V_O in a-In-Zn-O (In:Zn = 1:3) (EF at CBM, ½O₂ as reference state, 153-atom structure no. 7) was studied in DD-PBE0 (remark: a learned potential made the glass; not checked against measurements; corrected for the glass's own relaxation), where its formation plus migration energy for long-range diffusion, from the lowest-energy site, charge state +2 equals 3.04 eV.
Within a collision-limit estimate on ωB97M-V//PBE0-D3(BJ), the gas-phase reaction Te(NEt2)2 → Te(NEt2) + NEt2 (remark: not checked against measurements) is found to have an upper bound on log10(k∞/s⁻¹) at 200 °C of 2.1, an upper bound on log10(k∞/s⁻¹) at 300 °C of 5.3 and an upper bound on log10(k∞/s⁻¹) at 400 °C of 7.5.
Within rev-vdW-DF2//r²SCAN+rVV10, adsorbed C₂H₄ on a dried amorphous SiO₂ surface having strained, exposed Si atoms and 1.4 free OH groups per nm² (undissociated, 0.69 molecules/nm²) (remark: the same calculation in r2SCAN+rVV10 missed its lab check; one small patch, and a learned potential made the glass; the surface is metastable, as it has a lower form; at best metastable, as a reacted form is lower in r2SCAN+rVV10) is found to have an Ead (negative values indicate attraction to the surface) of -0.38 eV.
the gas-phase ligand exchange Pt(CH3)2(cod) + AlCl3 → Pt(CH3)(cod)Cl + Al(CH3)Cl2 (cod: 1,5-cyclooctadiene) was studied in PW6B95-D3(BJ)//ωB97X-D3(BJ) (remark: not checked against measurements), where its heat of reaction ΔH at 298 K equals 12.8 kJ/mol.
Within r²SCAN ΔSCF, an O atom (of a hydroxyl; neighbours In at 2.18 Å (which has 6 O), In at 2.18 Å (6 O), In at 2.27 Å (6 O); H at 0.980 Å; 0.98 Å from the defect) at interstitial H (charge -1; as a hydroxyl; nearest metals Zn at 2.3 Å, In at 2.5 Å, In at 2.6 Å, In at 2.6 Å and In at 2.8 Å) in amorphous 4:1:1 indium-gallium-zinc oxide (remark: a learned potential made the glass; it may ionize in a larger cell; metals trap two of the electrons, and in HSE06 such forms are almost never as stable as charge +1; without the cell's charged background, about 0.2 eV higher per unit of positive charge) is found to have an oxygen 1s core-level binding energy minus its mean value in the film without defects of 1.51 eV.
the gas-phase dissociative electron attachment e⁻ + BFI → BI⁻ + F was studied in ωB97M-V//ωB97X-D3(BJ) (remark: not checked against measurements), where its thermochemical onset at 0 K equals 5.06 eV.
Within ωB97M-V//r²SCAN+rVV10, the reaction Hf(NMe2)* + F* + Ga(NMe2)3(g) → Hf(NMe2)2* + GaF(NMe2)2(g) at a top Hf atom (originally bonded to 6 F) on (100)-oriented HfF₄ surface (1.52 nm² slab cell) (remark: not checked against measurements; a state may be metastable) is found to have a ΔE_uptake of the ligand of 0.22 eV.
the reaction CH3CH2CH2* → CH3CHCH2* + H* on Ru/Si-terminated CsCl-type RuSi(110) was studied in RPBE//rev-vdW-DF2, where its activation barrier relative to the adsorbed reactant equals 0.83 eV.
Within harmonic transition-state theory on optB88-vdW//rev-vdW-DF2, the reaction W(Cp)* + H* → W* + CpH* on W(110) (remark: the same calculation in rev-vdW-DF2 missed its lab check on barriers; the saddle is only one stage's, and another may be higher; DFT didn't follow the whole path) is found to have a log10(kf/s⁻¹) at 200 °C, per site at unit coverages of -5.5, a log10(kf/s⁻¹) at 300 °C, per site at unit coverages of -2.5, a log10(kf/s⁻¹) at 400 °C, per site at unit coverages of -0.3 and a log10 kb (s⁻¹ per site, unit coverages) at 300 °C of 4.8.
Within HSE06 on r²SCAN geometries, an O vacancy (charge +1; the missing O was bonded to 1 In, 1 Ga and 2 Zn; nearest metals Ga at 1.8 Å, Zn at 2.0 Å, In at 2.3 Å, Zn at 2.6 Å and Ga at 3.5 Å) in amorphous InGaZnO₄ with a low mass density of 5.53 g cm⁻³ (remark: not checked against measurements; a learned potential made the glass; this form is never the stable one in HSE06) is found to have an RMS field spread σB of the whole In, Ga and H EPR hyperfine pattern about its center of gravity of 59.7 mT, a square root of the second central moment of the full EPR spectrum due to In, Ga and H hyperfine interactions without the nucleus contributing most of 36.3 mT and a spin PR (fraction of the ~170-atom supercell) of 0.069.
The Au-C pair (Au_{Si}–Cᵢ) in elemental silicon (charge -2, spin 1/2, about Cs symmetry, nucleus: Si with 1 C at 1.81 Å and 3 Si at 2.34 to 2.42 Å, 1.81 Å from the atom with the most spin) was studied in r²SCAN on HSE06 geometries (remark: another electronic state than HSE06's), where its Voronoi atomic spin population ρ equals 0.001 electrons.
Within harmonic transition-state theory on r²SCAN+rVV10//rev-vdW-DF2, Rh(CH₂CHCH)(a) → Rh(a) + CH₂CHCH(a) on the (111) face of rhodium (remark: the same calculation in rev-vdW-DF2 missed its lab check on barriers; the slab's lower magnetic state isn't used) is found to have a lg(k_fwd/s⁻¹) at 200 °C of 6.7, a lg(k_fwd/s⁻¹) at 300 °C of 7.8, a lg(k_fwd/s⁻¹) at 400 °C of 8.6 and a log10 kb (s⁻¹ per site, unit coverages) at 300 °C of 11.6.